| formula | space group | theory | volume [Å3/atom] |
|---|---|---|---|
| orthorhombic LiSrGdTe3 (lithium strontium gadolinium telluride) | Cmcm | PBE | 31.6 |
| Tl4Pb3Te2Se3 | R-3m | r²SCAN+rVV10 | 32.5 |